bare w-ZnO(10$\bar{1}$0), surface O atom (bonded to 3 Zn, and to Si of the adsorbate; 0.1 Å above the adsorbate-free surface's top heavy atom) beside the adsorbed product of the step SiH(NMe2)3 → SiH(NMe2)2* + NMe2*, coverage 0.75 per nm² / PBEsol ΔSCF on r²SCAN+rVV10 geometries (remark: its lab check passed, but had no case like this; the product may have lower forms) / O 1s BE (vs. E$_{vac}$ of the adsorbate-free surface, one-point calibration to experiment): 536.85 eV / ΔE$_{B}$(O 1s) relative to the substrate line: 1.23 eV
excess chlorine atom in a-TiSi, mean over cells, without zero-point energy / RPBE on rescaled r²SCAN geometries (remark: not checked against measurements; one hop may have a higher saddle; a saddle's energy may be too low, if the glass itself settled; an unconverged hop may be higher; for H in metallic glasses such barriers are mostly above the measured ones; a learned potential made the glass) / per-atom permeation barrier relative to gaseous Cl$_{2}$: 2.47 eV
amorphous GaZnO_x (Ga/Zn = 1/1), O atom (bonded to 4 Zn at 1.88 to 2.02 Å), defect-free, quenched sample 5 / LAK on r²SCAN geometries (remark: such values missed their lab check; a learned potential made the glass) / C_Q(¹⁷O): 3.26 MHz
HfN (Fm-3m), Bi migration by the vacancy mechanism, on N's site, paired with a vacancy of N, rich limits set by the pure elements or spontaneous vacancies, ignoring other compounds / PBEsol on r²SCAN geometries (remark: the same calculation in r2SCAN missed its lab check; diffusion in real samples may be far faster) / diffusion activation energy at the equilibrium vacancy concentration under Hf-rich conditions: 2.83 eV / diffusion activation energy at the equilibrium vacancy concentration under N-rich conditions: 4.73 eV
Ga substituted at the Ir position in non-crystalline Ir$_{45}$Ta$_{55}$, mean over sites / PBEsol on r²SCAN geometries (remark: not checked against measurements; a learned potential made the glass; only 2 sites gave a value) / substitutional defect formation energy (bulk Ga and bulk Ir reservoirs): 0.38 eV
Hf$_{0.5}$Zr$_{0.5}$O$_{2}$:N,F in the polar Pca21 orthorhombic phase, 3.12% N and 3.12% F anion-site substitution, stress-free, one quasi-random Hf16Zr16O60N2F2 cell, uniform polarization reversal through the tetragonal structure / r²SCAN+rVV10 (remark: this method missed its lab check; real films switch at far lower fields) / forward intrinsic coercive field (maximum-slope estimate from the switching path): 14.7 MV/cm / backward intrinsic coercive field (maximum-slope estimate from the switching path): 15.3 MV/cm
cyclo[CCCCHCHCH] adsorbed on Si/Ti-terminated Ti5Si3(0001) / r²SCAN+rVV10//rev-vdW-DF2 (remark: the same calculation in rev-vdW-DF2 missed its lab check; run without spin, with rev-vdW-DF2's change with spin added; the program warned about an electronic state) / ΔE$_{form}$ (ref. CH$_{4}$(g) and H$_{2}$(g)): 6.29 eV
wz-ZnS with a cation-site Ca concentration of 8.33%, stress-free, one quasi-random Zn44Ca4S48 cell, single domain / HSE06 hybrid DFT (remark: not checked against measurements) / piezoelectric strain constant d$_{33}$: 6.4 pm/V / piezoelectric strain constant d$_{31}$: -2.8 pm/V / piezoelectric strain constant d$_{15}$: -4.3 pm/V / piezoelectric strain coefficient d33,f of a laterally clamped film, along c: 4.00 pm/V
amorphous-phase Ga$_{2}$O$_{3}$, O atom (bonded to 3 Ga; 3.06 Å from the defect) at an O vacancy (charge 0; the missing O was bonded to 3 Ga; nearest metals Ga at 1.6 Å, Ga at 1.8 Å, Ga at 2.1 Å, Ga at 3.1 Å and Ga at 3.3 Å) / r2SCAN meta-GGA (remark: not checked against measurements; a learned potential made the glass; with the core hole its sign may differ) / initial-state chemical shift of the O 1s binding energy from its mean in the defect-free film: -0.85 eV / O 1s binding energy shift without final-state effects, relative to the same atom in the absence of the defect: -0.24 eV
one H atom on free-standing monolayer h-BN with a four-atom hole (one N and its three neighbours) whose 6 rim atoms each carry one H, where it lands / r²SCAN+rVV10 / greatest distance by which a membrane atom is displaced: 0.01 Å / total m$_{spin}$: 1 Bohr magnetons
3C-carborundum (F$\bar{4}$3m), Co interstitial defect (Co$_\text{i}$), charge -1, no free-carrier scattering, 1e20 defects/cm³ / HSE06 (partly with r²SCAN force constants) + T-matrix and Boltzmann transport (remark: the same calculation in r2SCAN missed its lab check on dopants that give free carriers; the defect's scattering is probably a little low; may not be converged in the phonon mesh) / lattice thermal conductivity κ$_{L}$ at 200 K: 334 W/mK / lattice thermal conductivity κ$_{L}$ at 400 K: 189 W/mK / lattice thermal conductivity κ$_{L}$ at 600 K: 135 W/mK
solid Fe(C5H4SiMe3)2 (C5H4SiMe3 has SMILES C[Si](C)(C)c1cc[cH-]c1), molecular crystal, space group P21/c, 2 formula units per primitive cell / r²SCAN-D4//rev-vdW-DF2 (remark: the same calculation in rev-vdW-DF2 missed its lab check on differences between like compounds) / enthalpy of sublimation at 298 K: 97.5 kJ/mol